compound & space group & method & result \\
\hline
MoP$_{2}$O$_{7}$ & C2, #5 & r²SCAN+U & electrons per atom (filled shells, Mo 4d) 3.7; band centre from the valence band top (filled shells, Mo 4d) -3.99 eV; electrons per atom (filled shells, P 3p) 1.1; band centre from the valence band top (filled shells, P 3p) -6.71 eV; electrons per atom (filled shells, O 2p) 5.0; band centre from the valence band top (filled shells, O 2p) -4.29 eV \\
AgZn$_{2}$Al$_{6}$ & C2/c, #15 & r2SCAN & electrons per atom (filled shells, Ag 4d) 9.7; band centre from the Fermi level (filled shells, Ag 4d) -5.99 eV; electrons per atom (filled shells, Zn 3d) 9.9; band centre from the Fermi level (filled shells, Zn 3d) -8.14 eV; electrons per atom (filled shells, Al 3p) 2.3; band centre from the Fermi level (filled shells, Al 3p) -4.32 eV \\
La$_{2}$Fe$_{5}$B$_{4}$ & Fmmm, #69 & r2SCAN & electrons per atom (filled shells, La 5d) 2.2; band centre from the Fermi level (filled shells, La 5d) -2.96 eV; electrons per atom (filled shells, La 4f) 0.2; band centre from the Fermi level (filled shells, La 4f) -1.94 eV; electrons per atom (filled shells, Fe 3d) 6.7; band centre from the Fermi level (filled shells, Fe 3d) -2.41 eV \\
Hf$_{2}$Nb$_{4}$Al$_{3}$C$_{3}$ & C2/c, #15 & r2SCAN & electrons per atom (filled shells, C 2p) 3.2; band centre from the Fermi level (filled shells, C 2p) -4.30 eV \\
TlAgTe$_{3}$ & C2/c, #15 & r²SCAN+rVV10 & electrons per atom (filled shells, Tl 6s) 1.9; band centre from the valence band top (filled shells, Tl 6s) -5.19 eV; electrons per atom (filled shells, Tl 6p) 1.2; electrons per atom (filled shells, Ag 4d) 9.8; band centre from the valence band top (filled shells, Ag 4d) -4.39 eV; electrons per atom (filled shells, Te 5s) 1.9 \\
NbRhIrZn & F-43m, #216 & r2SCAN & electrons per atom (filled shells, Zn 3d) 10; band centre from the Fermi level (filled shells, Zn 3d) -7.71 eV \\
BaMnV$_{2}$O$_{8}$ & C2/m, #12 & r²SCAN+U & electrons per atom (filled shells, O 2p) 4.9; band centre from the valence band top (filled shells, O 2p) -2.12 eV \\
Ba$_{4}$Pd$_{3}$Ge & Pmm2, #25 & r2SCAN & electrons per atom (filled shells, Ge 4p) 3.8; band centre from the Fermi level (filled shells, Ge 4p) -1.49 eV \\
ZnMn$_{4}$Se$_{8}$ & F-43m, #216 & r2SCAN & electrons per atom (filled shells, Zn 3d) 10; band centre from the Fermi level (filled shells, Zn 3d) -7.21 eV; electrons per atom (filled shells, Mn 3d) 5.3; band centre from the Fermi level (filled shells, Mn 3d) -3.60 eV; electrons per atom (filled shells, Se 4p) 4.7; band centre from the Fermi level (filled shells, Se 4p) -3.13 eV \\
Ta$_{3}$InB$_{2}$ & P6$_{3}$/mmc, #194 & r2SCAN & electrons per atom (filled shells, B 2p) 2.6; band centre from the Fermi level (filled shells, B 2p) -3.27 eV \\
AgCu$_{3}$Co$_{4}$O$_{12}$ & Im-3, #204 & r²SCAN+U & electrons per atom (filled shells, Ag 4d) 9.6; band centre from the Fermi level (filled shells, Ag 4d) -2.19 eV; electrons per atom (filled shells, Cu 3d) 9.1; band centre from the Fermi level (filled shells, Cu 3d) -4.37 eV; electrons per atom (filled shells, Co 3d) 7.1; band centre from the Fermi level (filled shells, Co 3d) -3.08 eV \\
Sr$_{3}$Ga$_{2}$P$_{4}$ & C2/c, #15 & r2SCAN & electrons per atom (filled shells, Ga 4s) 1.0; band centre from the valence band top (filled shells, Ga 4s) -7.37 eV; electrons per atom (filled shells, Ga 4p) 2.0; electrons per atom (filled shells, P 3p) 4.4; band centre from the valence band top (filled shells, P 3p) -2.04 eV \\
Rb$_{2}$PbZnF$_{6}$ & Fm-3m, #225 & r2SCAN & electrons per atom (filled shells, Rb 4p) 6.0; band centre from the valence band top (filled shells, Rb 4p) -9.54 eV; electrons per atom (filled shells, Pb 6s) 1.8; band centre from the valence band top (filled shells, Pb 6s) -5.11 eV; electrons per atom (filled shells, Pb 6p) 0.7; band centre from the valence band top (filled shells, Pb 6p) -4.29 eV \\
WRh$_{5}$Ga$_{4}$ & P4/mmm, #123 & r2SCAN & electrons per atom (filled shells, W 5d) 4.8; band centre from the Fermi level (filled shells, W 5d) -3.07 eV; electrons per atom (filled shells, Rh 4d) 8.4; band centre from the Fermi level (filled shells, Rh 4d) -3.14 eV; electrons per atom (filled shells, Ga 4s) 1.0; band centre from the Fermi level (filled shells, Ga 4s) -8.15 eV \\
CaSbAsO$_{6}$ & P-31c, #163 & r2SCAN & electrons per atom (filled shells, Sb 5s) 0.7; band centre from the valence band top (filled shells, Sb 5s) -7.55 eV; electrons per atom (filled shells, Sb 5p) 1.1; band centre from the valence band top (filled shells, Sb 5p) -4.17 eV; electrons per atom (filled shells, As 4s) 0.7; band centre from the valence band top (filled shells, As 4s) -9.00 eV \\
Na$_{3}$LiFeH$_{6}$ & R-3m, #166 & r2SCAN & electrons per atom (filled shells, Fe 3d) 7.2; band centre from the valence band top (filled shells, Fe 3d) -0.63 eV; electrons per atom (filled shells, H 1s) 1.4; band centre from the valence band top (filled shells, H 1s) -3.54 eV \\